Formula; System; Method; Remark; Result
a free-standing (001) film of 6 cation layers cut from polar orthorhombic (Pca21) Hf0.5Zr0.5O2; polar axis c, Hf and Zr in alternate planes, with 1 × (3 O replaced by 2 N) on each face per 26 Å² cell, faces named by its polarization as cut; LDA on r2SCAN+rVV10 geometries; "not checked against measurements; the film left that phase as it relaxed, and what it became depends on the search"; "excess energy per surface area (mean of both faces, relative to the crystal and free NH3 and H2O at 0 K) 5.081 J/m²; energy relative to the bulk monoclinic (P21/c) phase and free NH3 and H2O at 0 K 1441.5 meV per cation; vacuum level at the polarization's positive face minus that at its negative face 0.21 eV"
polar o-phase (Pca21) ZrO2 (111) film with 5 layers of metal ions and vacuum on both sides; polar axis c, with 1 NH3 taken up on each face per 46 Å² cell; r2SCAN+rVV10; "not checked against measurements; includes the effect of the field from its faces' net charge"; "excess energy per surface area (mean of both faces, relative to the crystal and free NH3 at 0 K) 1.094 J/m²; energy relative to the bulk monoclinic (P21/c) phase and free NH3 at 0 K 347.2 meV per cation; energy change from the bare film (per NH3 taken up, negative if favorable) -1.414 eV"
a free-standing (001) film of 5 cation layers cut from polar orthorhombic (Pca21) HfO2; polar axis c, bare, faces named by its polarization as cut; r2SCAN on r2SCAN+rVV10 geometries; "not checked against measurements; the film left that phase as it relaxed, and what it became depends on the search"; "excess energy per surface area (mean of both faces, relative to the crystal) 1.705 J/m²; energy relative to the bulk monoclinic (P21/c) phase 619.3 meV per cation; vacuum level at the polarization's positive face minus that at its negative face -0.02 eV"